Relaxed structures from a DFT study of these cases:
- Pt on Si's site with added H near the interface of Si3N4 on Si(001)
- Pt on Si's site near the interface of Si3N4 on Si(001)

They can include metastable forms and reference structures, such as a clean host or a free molecule. Learned potentials proposed many of the starting structures, and made any amorphous part.

A periodic cell (H18N72PtSi162, charge -1, net moment 1 μB), relaxed in r2SCAN:
253
Lattice="11.5491 0 0 0 11.5491 0 0.5542 0.4135 28.1478" pbc="T T T"
N 6.865 3.543 0.029
Si 6.568 8.958 0.044
N 11.409 5.036 0.079
N 6.57 10.646 0.125
H 0.125 5.997 0.262
N 4.041 3.947 0.461
N 4.167 0.233 0.573
Si 9.722 0.471 0.785
Si 9.933 4.576 0.978
Si 9.722 8.475 0.972
Si 2.484 3.475 1.14
Si 5.643 3.818 1.213
Si 2.559 11.534 1.24
Si 2.82 7.752 1.321
Si 5.658 11.432 1.411
Si 5.213 7.857 1.546
Si 9.975 2.392 2.205
Si 2.131 5.694 2.338
Si 9.777 6.412 2.372
Si 5.889 5.834 2.506
Si 9.635 10.229 2.467
Si 5.997 1.943 2.573
Si 2.173 9.662 2.576
Si 2.274 1.83 2.701
Si 5.722 9.703 2.928
Si 8.042 2.207 3.711
Si 0.193 6.103 3.696
Si 0.208 2.196 3.774
Si 7.878 6.093 3.765
Si 0.105 9.931 3.751
Si 3.97 5.815 3.886
Si 7.831 9.893 3.94
Si 4.151 1.973 4.051
Si 3.847 9.776 4.219
Si 7.936 4.126 5.107
Si 0.188 4.159 5.099
Si 0.173 7.984 5.129
Si 0.173 0.275 5.172
Si 7.897 0.32 5.205
Si 7.862 7.939 5.23
Si 4.051 3.973 5.297
Si 3.956 7.747 5.319
Si 4.01 0.169 5.486
Si 9.834 4.125 6.507
Si 9.818 7.938 6.541
Si 9.817 0.248 6.566
Si 2.065 4.09 6.555
Si 6.028 4.089 6.551
Si 2.022 7.912 6.606
Si 5.943 7.902 6.591
Si 6.022 0.246 6.668
Si 2.014 0.262 6.671
Si 9.818 2.208 7.891
Si 2.053 5.998 7.947
Si 5.981 5.997 7.944
Si 9.822 6.031 7.913
Si 9.815 9.864 7.93
Si 2.041 2.211 7.971
Si 5.985 2.205 7.966
Si 2.068 9.839 7.966
Si 5.984 9.826 7.964
Si 4.013 2.224 9.274
Si 7.924 2.213 9.293
Si 11.685 2.212 9.328
Si 4.015 6.041 9.257
Si 7.905 6.035 9.292
Si 11.709 6.016 9.325
Si 7.902 9.846 9.323
Si 11.714 9.849 9.342
Si 4.026 9.868 9.287
Si 4.023 0.27 10.596
Si 7.878 0.277 10.622
Si 11.737 0.269 10.65
Si 4.006 4.153 10.635
Si 7.916 4.136 10.667
Si 11.695 4.125 10.702
Si 4.024 7.942 10.664
Si 7.901 7.928 10.701
Si 11.72 7.923 10.717
Si 9.801 0.185 11.968
Si 2.136 0.369 11.995
Si 5.929 0.396 11.958
Si 2.096 4.169 12.025
Si 5.95 4.177 11.962
Si 5.948 7.994 12.037
Si 9.801 4.097 12.087
Si 9.803 7.83 12.1
Si 2.115 7.989 12.068
Si 9.796 2.093 13.302
Si 9.797 9.803 13.34
Si 2.103 9.994 13.339
Si 5.959 10.013 13.283
Si 2.263 2.277 13.408
Si 5.754 2.312 13.36
Si 5.939 6.056 13.408
Si 2.114 6.064 13.47
Si 9.813 5.94 13.587
Si 7.782 2.047 14.511
Pt 3.994 3.575 14.515
Si 11.781 2.057 14.574
Si 4.054 10.254 14.637
Si 7.859 9.775 14.661
Si 11.716 9.807 14.693
Si 4.051 6.018 14.823
Si 7.794 5.849 14.88
Si 11.799 5.927 14.96
Si 4.125 8.307 15.923
Si 7.827 11.735 15.928
Si 11.659 11.738 16.001
Si 7.842 3.735 16.081
Si 11.772 3.784 16.113
Si 7.773 7.865 16.099
Si 11.845 7.977 16.21
Si 4.026 0.436 16.388
Si 4.002 2.834 16.684
H 9.613 9.775 17.144
Si 9.694 0.682 17.274
Si 9.805 3.165 17.257
Si 9.739 8.282 17.28
Si 5.919 8.459 17.447
Si 2.354 8.622 17.389
Si 6.072 11.588 17.497
Si 1.953 11.695 17.471
Si 6.228 3.026 17.694
Si 1.792 3.12 17.793
N 6.147 10.01 18.242
N 2.061 10.15 18.298
N 2.765 7.365 18.533
N 6.455 1.402 18.558
N 1.483 1.498 18.561
H 6.321 6.482 18.641
N 5.654 7.252 18.675
N 9.807 3.954 18.885
H 11.589 7.101 18.884
H 6.911 9.946 18.928
N 6.663 4.23 18.951
N 1.356 4.401 18.964
N 4.028 5.019 19.427
Si 4.179 6.75 19.372
Si 9.884 11.121 19.415
Si 1.356 7.259 19.531
N 11.092 9.854 19.473
Si 9.792 8.671 19.597
Si 8.238 4.011 19.695
Si 11.333 4.177 19.771
Si 1.206 10.073 19.823
Si 0.69 1.271 20.126
N 8.695 10.019 20.099
Si 5.375 4.216 20.173
Si 6.476 1.61 20.282
Si 2.49 4.815 20.254
N 10.581 0.778 20.36
H 9.968 1.564 20.554
N 1.604 8.649 20.561
N 5.121 2.618 20.696
N 7.843 2.588 20.685
N 0.455 2.847 20.692
N 1.763 6.256 20.804
H 4.008 10.191 20.888
N 1.545 11.451 20.864
N 9.297 7.726 20.989
N 8.397 5.024 21.098
H 6.11 8.592 21.092
N 4.166 7.115 21.16
N 10.962 5.033 21.272
Si 2.583 7.655 21.523
N 6.017 0.505 21.56
H 6.527 5.72 21.566
Si 8.342 9.174 21.597
N 5.791 5.029 21.651
Si 9.607 6.12 21.681
N 3.106 4.312 21.812
N 6.617 9.157 21.772
N 3.992 10.352 21.897
Si 8.294 3.585 22.034
Si 11.247 3.468 22.069
Si 4.884 1.741 22.164
Si 4.303 5.649 22.193
Si 2.649 11.42 22.241
Si 5.703 10.519 22.319
N 3.168 1.523 22.375
N 9.782 2.789 22.436
H 11.604 8.722 22.459
Si 2.509 3.06 22.843
H 11.034 11.55 22.802
N 11.317 7.95 23.05
N 2.427 8.039 23.112
N 0.825 3.013 23.235
N 8.974 9.521 23.225
N 9.302 6.394 23.421
N 7.976 3.796 23.747
N 5.443 2.006 23.819
Si 9.827 8.067 23.826
N 2.11 10.801 23.826
N 10.904 11.507 23.814
N 8.226 0.926 23.864
Si 9.097 2.403 23.939
N 4.236 5.914 23.899
Si 1.112 7.399 23.928
N 6.056 10.789 24.024
N 1.367 5.756 24.076
H 4.452 7.898 24.25
Si 9.239 11.064 24.173
Si 2.676 9.207 24.32
Si 6.59 0.854 24.442
N 3.091 3.5 24.376
H 0.608 5.238 24.507
Si 8.401 5.318 24.491
Si 2.838 5.176 24.73
N 4.308 8.793 24.709
Si 0.812 11.516 24.776
Si 11.978 2.717 24.853
N 7.053 6.295 24.891
Si 5.508 5.624 25.011
N 10.272 2.486 25.108
Si 4.479 2.778 25.069
N 1.41 8.397 25.328
Si 5.559 9.745 25.308
N 1.3 1.465 25.538
N 10.104 8.382 25.555
N 5.248 4.125 25.79
N 11.95 4.068 25.903
N 8.822 10.825 25.855
N 9.129 4.887 26.023
N 11.907 10.691 26.149
N 6.583 0.994 26.186
N 3.934 1.717 26.315
Si 10.312 3.715 26.267
N 6.987 8.832 26.289
Si 11.674 9.015 26.264
Si 6.771 7.069 26.446
Si 8.828 9.214 26.354
N 2.82 5.328 26.47
N 4.753 10.562 26.54
N 5.196 6.511 26.56
Si 2.316 1.71 26.94
Si 5.045 0.622 27.002
H 4.032 10.032 27.011
Si 8.014 11.935 27.025
Si 4.446 5.056 27.061
Si 1.423 4.572 27.15
H 10.276 3.273 27.657
Si 8.594 5.092 27.688
N 7.792 6.585 27.694
Si 12.009 11.069 27.823
N 9.045 1.337 27.883
N 2.067 3.182 27.933
H 2.996 8.357 28.038
N 11.613 9.238 28.033
N 2.048 11.881 27.998
H 7.752 2.986 28.121
H 8.38 7.319 28.08
N 8.849 9 28.065

A periodic cell (H18N72PtSi162, charge -4), relaxed in r2SCAN:
253
Lattice="11.5491 0 0 0 11.5491 0 0.5542 0.4135 28.1478" pbc="T T T"
N 6.842 3.549 0.012
N 11.381 5.042 0.073
Si 6.562 8.963 0.063
N 6.546 10.651 0.114
H 0.148 5.966 0.343
N 4.029 3.938 0.457
N 4.15 0.227 0.562
Si 9.702 0.472 0.809
Si 9.91 4.574 0.989
Si 9.714 8.478 0.981
Si 2.468 3.477 1.157
Si 5.631 3.809 1.22
Si 2.538 11.529 1.243
Si 2.814 7.741 1.329
Si 5.635 11.426 1.419
Si 5.2 7.835 1.541
Si 9.963 2.39 2.223
Si 2.128 5.682 2.35
Si 9.769 6.411 2.376
Si 5.886 5.812 2.51
Si 9.632 10.227 2.479
Si 5.981 1.93 2.58
Si 2.152 9.646 2.573
Si 2.255 1.814 2.701
Si 5.71 9.681 2.921
Si 8.027 2.172 3.72
Si 0.18 6.045 3.701
Si 0.189 2.145 3.79
Si 7.872 6.051 3.765
Si 0.094 9.88 3.77
Si 3.964 5.785 3.891
Si 7.82 9.853 3.934
Si 4.13 1.942 4.05
Si 3.834 9.728 4.217
Si 0.19 4.106 5.119
Si 7.933 4.083 5.124
Si 0.181 7.916 5.147
Si 0.163 0.219 5.205
Si 7.893 0.27 5.221
Si 7.852 7.894 5.233
Si 4.044 3.935 5.314
Si 3.946 7.702 5.339
Si 4 0.122 5.486
Si 9.837 4.054 6.525
Si 9.811 7.849 6.534
Si 9.805 0.17 6.602
Si 2.063 4.017 6.586
Si 6.022 4.036 6.572
Si 2.018 7.826 6.634
Si 5.937 7.838 6.608
Si 2.013 0.18 6.696
Si 6.008 0.185 6.682
Si 9.819 2.141 7.91
Si 9.801 5.955 7.93
Si 9.82 9.747 7.929
Si 2.055 2.132 7.993
Si 5.978 2.143 7.984
Si 2.059 5.918 7.981
Si 5.972 5.932 7.972
Si 2.075 9.749 7.985
Si 5.977 9.755 7.977
Si 4.017 2.135 9.31
Si 7.921 2.137 9.316
Si 11.69 2.139 9.347
Si 4.016 5.94 9.306
Si 7.889 5.929 9.336
Si 11.693 5.948 9.33
Si 7.909 9.704 9.319
Si 4.022 9.757 9.318
Si 11.715 9.742 9.355
Si 4.037 0.164 10.61
Si 11.745 0.169 10.641
Si 7.947 11.69 10.565
Si 7.858 4.039 10.742
Si 3.993 4.053 10.699
Si 11.684 4.073 10.71
Si 4.023 7.833 10.722
Si 7.87 7.805 10.762
Si 11.738 7.826 10.765
Si 6.023 11.699 11.861
Si 2.124 0.281 11.979
Si 9.823 11.673 11.975
Si 5.891 3.973 12.083
Si 9.791 4.045 12.095
Si 2.061 4.11 12.05
Si 5.917 7.775 12.137
Si 9.803 7.776 12.122
Si 2.132 7.863 12.152
Si 5.817 1.95 13.294
Si 9.82 2.046 13.304
Si 2.248 2.212 13.347
Si 5.995 9.84 13.282
Si 2.133 9.914 13.344
Si 9.822 9.756 13.366
Si 5.852 5.833 13.576
Si 2.147 5.933 13.592
Si 9.798 5.898 13.599
Si 7.814 1.964 14.495
Si 11.8 2.059 14.548
Si 4.099 10.131 14.622
Si 7.884 9.722 14.689
Si 11.752 9.808 14.715
Pt 4.07 2.247 14.802
Si 7.796 5.796 14.925
Si 11.77 5.924 14.988
Si 4.001 5.866 15.152
Si 7.866 11.703 15.943
Si 4.152 8.257 15.953
Si 11.718 11.768 16.004
Si 7.814 3.68 16.069
Si 11.731 3.788 16.1
Si 7.78 7.832 16.144
Si 4.134 0.409 16.183
Si 0.321 7.99 16.239
Si 3.904 3.658 16.636
H 9.603 9.778 17.172
Si 9.73 0.682 17.255
Si 9.785 3.156 17.257
Si 9.757 8.285 17.293
Si 2.069 0.274 17.407
Si 2.397 8.704 17.392
Si 6.061 11.65 17.444
Si 5.929 8.519 17.477
Si 6.1 3.196 17.643
Si 1.809 3.331 17.766
N 6.146 10.086 18.257
N 2.136 10.265 18.275
N 6.305 1.526 18.492
N 1.614 1.648 18.517
N 2.789 7.462 18.574
H 6.34 6.571 18.72
N 5.681 7.347 18.755
N 9.795 3.999 18.877
H 11.592 7.215 18.927
H 6.929 10.031 18.921
N 6.648 4.334 18.955
N 1.312 4.558 18.978
Si 4.193 6.847 19.416
Si 9.942 11.161 19.374
N 4.013 5.125 19.481
N 11.146 9.893 19.451
Si 1.37 7.362 19.55
Si 9.842 8.71 19.599
Si 8.219 4.069 19.666
Si 11.315 4.256 19.762
Si 1.26 10.165 19.785
Si 0.769 1.371 20.05
N 8.764 10.074 20.11
Si 6.422 1.691 20.218
Si 5.372 4.307 20.183
N 10.66 0.854 20.262
Si 2.458 4.921 20.275
H 10.036 1.643 20.393
N 7.824 2.627 20.635
N 1.645 8.761 20.572
N 5.106 2.713 20.711
N 0.48 2.925 20.665
N 1.747 6.365 20.842
N 1.588 11.546 20.825
H 4.002 10.254 20.877
N 9.311 7.769 20.993
H 6.157 8.71 20.995
N 8.39 5.059 21.091
N 4.17 7.194 21.205
N 10.949 5.078 21.284
N 5.997 0.574 21.521
Si 2.592 7.747 21.54
H 6.511 5.796 21.609
Si 8.366 9.228 21.582
N 5.782 5.098 21.68
Si 9.592 6.157 21.681
N 6.636 9.233 21.729
N 3.075 4.388 21.827
N 3.994 10.405 21.888
Si 11.243 3.496 22.046
Si 8.295 3.602 21.996
Si 4.888 1.806 22.157
Si 4.284 5.711 22.208
Si 2.652 11.482 22.228
Si 5.709 10.583 22.287
N 3.173 1.583 22.377
N 9.78 2.793 22.395
H 11.597 8.745 22.45
Si 2.5 3.115 22.838
H 11.024 11.588 22.796
N 11.312 7.987 23.06
N 2.416 8.091 23.13
N 0.816 3.049 23.221
N 8.969 9.553 23.225
N 9.286 6.429 23.421
N 7.985 3.819 23.714
N 5.441 2.043 23.819
Si 9.817 8.098 23.827
N 2.103 10.848 23.814
N 10.894 11.535 23.807
N 8.221 0.954 23.857
Si 9.099 2.428 23.908
N 4.214 5.954 23.918
Si 1.108 7.444 23.94
N 6.056 10.827 24
N 1.352 5.801 24.1
H 4.439 7.931 24.232
Si 9.229 11.09 24.174
Si 2.673 9.259 24.328
Si 6.586 0.888 24.442
N 3.078 3.536 24.379
H 0.592 5.287 24.537
Si 8.388 5.336 24.48
Si 2.822 5.211 24.746
N 4.308 8.827 24.693
Si 11.977 2.751 24.842
Si 0.799 11.548 24.775
N 7.035 6.306 24.882
Si 5.489 5.646 25.018
N 10.271 2.517 25.078
Si 4.463 2.802 25.069
N 1.407 8.445 25.337
Si 5.567 9.773 25.286
N 1.292 1.495 25.529
N 10.095 8.408 25.551
N 5.234 4.146 25.79
N 8.805 10.844 25.847
N 11.94 4.092 25.902
N 9.11 4.894 26.01
N 11.883 10.726 26.146
N 6.575 1.016 26.183
N 3.924 1.732 26.306
Si 10.3 3.731 26.256
N 6.981 8.847 26.261
Si 11.661 9.049 26.27
Si 6.763 7.089 26.439
Si 8.813 9.233 26.353
N 2.808 5.35 26.484
N 4.744 10.586 26.508
N 5.189 6.526 26.566
Si 2.306 1.724 26.939
Si 8.001 0.398 27.031
Si 5.035 0.637 27.001
H 4.062 10.033 27.011
Si 4.436 5.07 27.074
Si 1.411 4.583 27.162
H 10.259 3.266 27.637
Si 8.58 5.097 27.686
N 7.794 6.6 27.671
Si 11.991 11.091 27.833
N 9.041 1.341 27.88
N 2.058 3.188 27.922
H 2.98 8.34 28.044
N 11.597 9.257 28.026
N 2.039 11.89 27.982
H 7.738 2.996 28.11
H 8.373 7.329 28.077
N 8.84 9.018 28.058

A periodic cell (H18N72PtSi162, charge -3, net moment 1 μB), relaxed in r2SCAN:
253
Lattice="11.5491 0 0 0 11.5491 0 0.5542 0.4135 28.1478" pbc="T T T"
N 6.857 3.538 0.022
N 11.393 5.034 0.085
Si 6.564 8.955 0.051
N 6.553 10.643 0.118
H 0.134 5.976 0.318
N 4.039 3.931 0.462
N 4.157 0.228 0.567
Si 9.71 0.464 0.807
Si 9.918 4.565 0.986
Si 9.718 8.473 0.977
Si 2.479 3.465 1.152
Si 5.641 3.8 1.219
Si 2.548 11.523 1.24
Si 2.818 7.728 1.327
Si 5.643 11.419 1.416
Si 5.21 7.832 1.544
Si 9.967 2.376 2.226
Si 2.13 5.667 2.346
Si 9.771 6.398 2.377
Si 5.887 5.806 2.51
Si 9.633 10.213 2.483
Si 5.991 1.919 2.582
Si 2.164 9.638 2.574
Si 2.264 1.807 2.706
Si 5.713 9.678 2.925
Si 8.035 2.161 3.731
Si 0.187 6.045 3.7
Si 0.199 2.145 3.794
Si 7.874 6.044 3.77
Si 0.103 9.881 3.766
Si 3.968 5.771 3.892
Si 7.823 9.847 3.945
Si 4.141 1.929 4.058
Si 3.84 9.726 4.223
Si 0.189 4.105 5.12
Si 7.934 4.076 5.128
Si 0.178 7.917 5.136
Si 0.168 0.216 5.202
Si 7.897 0.262 5.229
Si 7.852 7.883 5.233
Si 4.047 3.925 5.313
Si 3.949 7.694 5.331
Si 4.006 0.115 5.496
Si 9.835 4.053 6.529
Si 9.813 7.845 6.529
Si 9.814 0.166 6.606
Si 2.065 4.019 6.583
Si 6.023 4.026 6.574
Si 2.018 7.83 6.624
Si 5.938 7.826 6.605
Si 2.015 0.186 6.699
Si 6.015 0.176 6.69
Si 9.82 2.138 7.92
Si 9.816 5.958 7.932
Si 9.813 9.737 7.931
Si 2.048 2.137 7.999
Si 5.98 2.135 7.989
Si 2.056 5.921 7.978
Si 5.974 5.924 7.974
Si 2.069 9.749 7.985
Si 5.978 9.742 7.98
Si 4.015 2.136 9.311
Si 7.922 2.137 9.321
Si 4.013 5.936 9.305
Si 7.902 5.94 9.321
Si 11.703 5.927 9.344
Si 7.906 9.708 9.327
Si 4.022 9.753 9.314
Si 11.688 2.136 9.358
Si 11.707 9.723 9.353
Si 4.026 0.159 10.603
Si 7.919 11.697 10.578
Si 11.713 11.698 10.624
Si 4.005 4.053 10.701
Si 7.889 4.056 10.719
Si 11.719 4.056 10.743
Si 4.019 7.829 10.719
Si 7.868 7.808 10.761
Si 11.737 7.807 10.769
Si 2.093 0.207 11.944
Si 5.993 0.195 11.883
Si 9.803 11.672 11.977
Si 2.108 4.04 12.104
Si 5.929 4.028 12.05
Si 9.803 4.045 12.101
Si 5.913 7.801 12.138
Si 9.799 7.773 12.125
Si 2.132 7.816 12.158
Si 9.813 2.046 13.31
Si 2.252 2.072 13.348
Si 5.81 2.052 13.273
Si 2.103 9.868 13.338
Si 5.962 9.87 13.284
Si 9.799 9.756 13.366
Si 2.166 5.889 13.616
Si 5.858 5.854 13.574
Si 9.804 5.899 13.605
Si 7.802 2.006 14.486
Si 11.793 2.02 14.553
Si 4.053 10.127 14.617
Si 7.856 9.745 14.683
Si 11.726 9.79 14.716
Pt 4.065 2.332 14.787
Si 7.799 5.823 14.924
Si 11.777 5.906 14.992
Si 4.027 5.851 15.167
Si 4.12 8.254 15.942
Si 7.828 11.734 15.925
Si 11.674 11.745 16.016
Si 4.02 0.439 16.118
Si 7.831 3.711 16.068
Si 11.754 3.767 16.096
Si 7.758 7.859 16.143
Si 11.855 7.977 16.243
Si 3.973 3.723 16.649
H 9.609 9.781 17.155
Si 9.689 0.684 17.257
Si 9.797 3.16 17.255
Si 9.74 8.288 17.293
Si 2.03 0.258 17.404
Si 2.383 8.704 17.395
Si 5.995 11.711 17.393
Si 5.89 8.551 17.459
Si 6.126 3.239 17.651
Si 1.841 3.328 17.761
N 6.076 10.14 18.201
N 2.118 10.259 18.281
N 1.619 1.645 18.508
N 6.284 1.557 18.474
N 2.78 7.464 18.576
H 6.356 6.645 18.746
N 5.668 7.395 18.756
N 9.81 4.003 18.872
H 11.585 7.204 18.929
H 6.847 10.102 18.879
N 6.666 4.359 18.966
N 1.332 4.552 18.974
Si 4.191 6.863 19.419
Si 9.926 11.163 19.375
N 4.028 5.139 19.488
N 11.131 9.896 19.452
Si 1.362 7.358 19.554
Si 9.829 8.713 19.599
Si 8.236 4.076 19.667
Si 11.331 4.257 19.759
Si 1.245 10.163 19.791
Si 0.77 1.372 20.044
N 8.749 10.076 20.112
N 10.657 0.863 20.242
Si 6.422 1.701 20.207
Si 5.388 4.326 20.193
Si 2.472 4.924 20.275
H 10.037 1.654 20.373
N 7.834 2.626 20.624
N 1.628 8.757 20.579
N 5.119 2.729 20.715
N 0.489 2.925 20.664
N 1.75 6.362 20.842
N 1.58 11.546 20.827
H 3.998 10.252 20.877
N 9.309 7.769 20.995
H 6.151 8.707 21.002
N 8.401 5.055 21.095
N 4.169 7.205 21.209
N 10.958 5.076 21.283
N 5.996 0.577 21.511
Si 2.588 7.749 21.54
H 6.519 5.815 21.624
Si 8.36 9.227 21.585
N 5.791 5.115 21.691
Si 9.601 6.156 21.683
N 6.63 9.232 21.735
N 3.084 4.394 21.83
N 3.991 10.408 21.888
Si 11.249 3.493 22.044
Si 8.302 3.596 21.993
Si 4.892 1.811 22.153
Si 4.288 5.722 22.212
Si 2.652 11.486 22.225
Si 5.707 10.586 22.283
N 3.178 1.587 22.371
N 9.786 2.787 22.394
H 11.599 8.734 22.44
Si 2.506 3.118 22.836
H 11.028 11.58 22.799
N 11.315 7.987 23.063
N 2.418 8.091 23.132
N 0.821 3.049 23.222
N 8.967 9.549 23.23
N 9.29 6.427 23.423
N 7.991 3.814 23.713
N 5.444 2.042 23.82
Si 9.819 8.095 23.826
N 2.105 10.85 23.815
N 10.896 11.531 23.81
N 8.225 0.951 23.861
Si 9.105 2.424 23.907
N 4.216 5.957 23.925
Si 1.11 7.444 23.942
N 6.056 10.829 24
N 1.356 5.801 24.105
H 4.439 7.931 24.238
Si 9.231 11.086 24.174
Si 2.674 9.261 24.326
Si 6.589 0.888 24.441
N 3.08 3.535 24.381
H 0.591 5.285 24.528
Si 8.393 5.332 24.477
Si 2.826 5.21 24.748
N 4.308 8.827 24.699
Si 11.984 2.749 24.841
Si 0.802 11.546 24.775
N 7.041 6.303 24.887
Si 5.493 5.644 25.019
N 10.277 2.514 25.079
Si 4.466 2.801 25.068
N 1.412 8.444 25.34
Si 5.566 9.776 25.284
N 1.294 1.492 25.534
N 10.1 8.403 25.553
N 5.24 4.142 25.793
N 11.946 4.088 25.906
N 8.81 10.841 25.852
N 9.116 4.891 26.012
N 11.885 10.724 26.148
N 6.58 1.014 26.186
N 3.927 1.733 26.311
Si 10.305 3.727 26.254
N 6.986 8.843 26.274
Si 11.664 9.046 26.267
Si 6.769 7.082 26.443
Si 8.82 9.229 26.353
N 2.815 5.343 26.491
N 4.753 10.585 26.516
N 5.195 6.522 26.573
Si 2.309 1.72 26.94
Si 5.04 0.638 27
H 4.056 10.037 27.002
Si 8.004 11.942 27.031
Si 4.443 5.065 27.075
Si 1.417 4.579 27.163
H 10.258 3.26 27.636
Si 8.586 5.09 27.683
N 7.797 6.591 27.682
Si 11.996 11.086 27.83
N 9.04 1.332 27.893
N 2.061 3.183 27.933
H 2.99 8.326 28.043
N 11.603 9.255 28.029
N 2.042 11.886 27.989
H 7.753 2.985 28.116
H 8.383 7.32 28.078
N 8.845 9.009 28.061
